Formula	Space group	Case	Functional	Remark	Result	measured
rhombohedral SrClBr	R$\bar{3}$m, #166	-0.5% biaxial strain in the (11-20) plane	DFT (LDA)	-	volume 28.6 Å³/atom	-
orthorhombic gallium selenide	Pnnm, #58	-	r²SCAN+D4	-	static permittivity 11.2	GaSe (ε, P-6m2): static permittivity = 9.54 (in the basal plane, infrared reflectivity)
monoclinic Ru$_{6}$AlNb$_{2}$Ti$_{3}$	C2/m, #12	-	DFT (r2SCAN)	-	energy of formation -0.70 eV/atom	-
orthorhombic ordered Mg$_{0.5}$Zn$_{0.5}$O	Cmmm, #65	+1.5% biaxial strain in the (001) plane	DFT-PBEsol	-	lowest optical phonon at the zone centre (negative if imaginary) 71.27 cm⁻¹; mean lattice thermal conductivity at 300 K 27.17 W/(m K); mean lattice thermal conductivity at 300 K with a single isotope of each element 28.73 W/(m K)	-
Mg2Hg2ZnS5	R3m	-	DFT (r2SCAN)	-	volume 23.3 Å³/atom	-
orthorhombic TiMoHf$_{2}$N$_{2}$	Amm2, #38	-	DFT-PBEsol	-	calculated band gap 0.00 eV	-
orthorhombic Pt$_{4}$CrHf	Pmmm, #47	on the lattice of HfMoPt4	DFT (r2SCAN)	-	net moment 0.49 μB/atom	-
tetragonal AlLaLi$_{2}$O$_{4}$	I$\bar{4}$2m, #121	+1.6% biaxial strain in the (110) plane	PBE0	-	calculated smallest direct gap 7.359 eV	-
orthorhombic ZrHf$_{2}$N	Immm, #71	-	r²SCAN+SOC	-	volume 17.6 Å³/atom	-
W2Ta3	C2/m	-	DFT-PBEsol	-	density of states within about 0.2 eV of the Fermi level 0.818 states/eV per atom; shear modulus (Hill average) 75.25 GPa; Young's modulus (Hill average) 205.2 GPa; Poisson's ratio (Hill average) 0.363; longitudinal speed of sound in a polycrystal 4.400 km/s; transverse speed of sound in a polycrystal 2.040 km/s	Ta0.6W0.4 (alloy, Im-3m): Young's modulus = 290 GPa (polycrystal, powder metallurgy, read from smoothed curve)
orthorhombic Al$_{3}$Cu$_{2}$Ir	Cmmm, #65	-	optB86b-vdW	-	volume 13.3 Å³/atom	-
orthorhombic AuRb$_{2}$I	Cmcm, #63	-	r²SCAN+SOC	-	energy of formation -1.03 eV/atom	-
trigonal SnWTa$_{2}$Se$_{8}$	P3m1, #156	-	optB88-vdW	-	energy of formation -0.50 eV/atom	-
F6K3Zn	P-1	+3% (001) biaxial strain	HSE03	-	energy relative to the unstrained cell 1.608 meV/atom; mean in-plane stress, positive in tension 0.385 GPa	-
tetragonal Zn$_{2}$AgZr$_{3}$	P4/mmm, #123	+1.6% biaxial strain in the (001) plane, other dimensions held	PET-MAD-S 1.6 (machine-learned potential)	-	energy relative to the unstrained cell 6.519 meV/atom; mean in-plane stress, positive in tension 3.347 GPa	-
orthorhombic SnInAu$_{2}$Sr	Imm2, #44	-	DFT (r2SCAN)	without LO-TO splitting	top optical phonon 176 cm-1	-
rhombohedral Ti$_{3}$WZr$_{2}$	R$\bar{3}$m, #166	-	DFT (r2SCAN)	-	density of states within about 0.2 eV of the Fermi level 1.625 states/eV per atom; Drude plasma energy (mean over directions) 3.157 eV; Drude plasma energy (in the basal plane) 3.138 eV; Drude plasma energy (along c) 3.195 eV; resistivity times mean free path, ρλ (mean over directions) 11.06 10⁻¹⁶ Ω m²; resistivity times mean free path, ρλ (in the basal plane) 11.46 10⁻¹⁶ Ω m²	-
BeZn4SSe4	R3m	-	DFT (r2SCAN)	-	density 4.893 g/cm³; mean distance to the nearest neighbour 2.349 Å; lattice constant a 3.898 Å; lattice constant c 47.86 Å; mean distance from the Zn site to its 4 nearest neighbours 2.409 Å	-
rhombohedral TiP$_{2}$S$_{6}$	R3, #146	-	PBEsol+DMFT	-	largest lasting moment of a d shell in the paramagnet 0.000 μB; largest instantaneous moment of a d shell 1.439 μB	-
cubic TiZrRa$_{2}$O$_{6}$	Fm$\bar{3}$m, #225	-	DFT-PBEsol	-	energy of formation -3.20 eV/atom	-
tetragonal GaKSiS$_{4}$	I$\bar{4}$, #82	-	DFT (r2SCAN)	-	hole mass (harmonic mean over directions) 1.756 m_e	-
cubic Cu$_{3}$ZrS$_{4}$	P$\bar{4}$3m, #215	-	DFT (r2SCAN)	-	energy of formation -0.70 eV/atom	-
rhombohedral Sn$_{5}$SSe$_{2}$Te$_{2}$	R3m, #160	-	hybrid DFT (HSE06)	doubtful: the cells may differ in a second way, such as a distortion that only some of them made, so their differences needn't come from the stated change	calculated band gap 0.31 eV	-
tetragonal SnZrBa$_{2}$N$_{4}$	I$\bar{4}$, #82	-	DFT (LDA)	-	calculated band gap 1.90 eV	-